Simulation summary

Crystal	Symmetry	System	Theory	Computed bandgap energy [eV]
tetragonal Li2TaNbO6	P4/m	at 6 GPa	HSE06@PBE	3.98